## In-Ga-O in the amorphous phase (In:Ga at. ratio 3:1), Ga atom (with a share of the trapped electrons; neighbours O at 1.83, 1.91 and 1.93 Å; nearest metal In at 2.75 Å; 2.83 Å from the defect) at interstitial H (charge -1; as a hydroxyl; nearest metals In at 2.6 Å, Ga at 2.8 Å, Ga at 2.8 Å, In at 2.9 Å and Ga at 3.0 Å)
r²SCAN results
remark: such values missed their lab check; a learned potential made the glass; it may ionize in a larger cell; metals trap two of the electrons, and in HSE06 such forms are almost never as stable as charge +1; the sign means little, as η is near 1
gallium-71 quadrupolar coupling C_Q: -14.5 MHz
asymmetry η_Q of the quadrupole coupling tensor: 0.87

## InGaZnO4 with an amorphous structure, Ga atom (bonded to 5 O; 3.75 Å from the defect) at an O vacancy (charge +2; the missing O was bonded to 1 In, 1 Ga and 1 Zn; nearest metals In at 1.7 Å, Zn at 2.1 Å, Zn at 3.0 Å, Ga at 3.1 Å and Ga at 3.4 Å)
LAK on r2SCAN geometries results
remark: such values missed their lab check; a learned potential made the glass; includes a lasting rearrangement of the glass
gallium-71 quadrupolar coupling C_Q: -25.1 MHz

## amorphous Ga2O3, Ga atom (bonded to 6 O at 1.93 to 2.24 Å), defect-free, quenched sample 2
r2SCAN with semicore states results
remark: such values missed their lab check; a learned potential made the glass
gallium-71 quadrupolar coupling C_Q: -10.7 MHz

## amorphous In-Ga-Zn oxide (In:Ga:Zn = 1:3:6), Ga atom (bonded to 4 O at 1.77 to 1.90 Å), defect-free, quenched sample 4
LAK on r2SCAN geometries results
remark: such values missed their lab check; a learned potential made the glass
gallium-71 quadrupolar coupling C_Q: -15.5 MHz

## amorphous In-Ga oxide (In:Ga = 1:5), Ga atom (bonded to 5 O at 1.90 to 1.98 Å), defect-free, quenched sample 2
r2SCAN with semicore states results
remark: such values missed their lab check; a learned potential made the glass
gallium-71 quadrupolar coupling C_Q: 25.1 MHz

## amorphous In-Ga-Zn oxide (In:Ga:Zn = 1:3:2), Ga atom (with a share of the trapped electrons; neighbours O at 1.85, 1.87 and 1.90 Å; nearest metal In at 2.57 Å; 3.33 Å from the defect) at interstitial H (charge -1; as a hydroxyl; nearest metals Ga at 2.4 Å, Ga at 2.5 Å, Zn at 2.6 Å, Zn at 2.7 Å and In at 2.8 Å)
LAK on r2SCAN geometries results
remark: such values missed their lab check; a learned potential made the glass; metals trap two of the electrons, and in HSE06 such forms are almost never as stable as charge +1
gallium-71 quadrupolar coupling C_Q: -17.3 MHz
asymmetry η_Q of the quadrupole coupling tensor: 0.26

## amorphous oxide with a metal composition of In:Ga:Zn = 1:1:2, Ga atom (bonded to 4 O at 1.83 to 1.89 Å) (the lower in coupling of 2 such), no defects, quench #4
HSE06 on r2SCAN geometries results
remark: such values missed their lab check; a learned potential made the glass
gallium-71 quadrupolar coupling C_Q: -14.0 MHz

## Ga-Zn-O in the amorphous phase (Ga:Zn at. ratio 1:1), Ga atom (bonded to 5 O; 3.35 Å from the defect) at an O vacancy holding one H (charge +1; as H on metal; the missing O was bonded to 2 Ga and 2 Zn; nearest metals Zn at 1.8 Å, Zn at 2.0 Å, Ga at 2.5 Å, Zn at 3.0 Å and Ga at 3.0 Å)
HSE06 on r2SCAN geometries results
remark: such values missed their lab check; a learned potential made the glass
gallium-71 quadrupolar coupling C_Q: -26.9 MHz